Simulation summary

compound; space group; functional; V/N [A^3/atom]
Nb2V4InSn; Pmmn, No. 59; r²SCAN; 16.9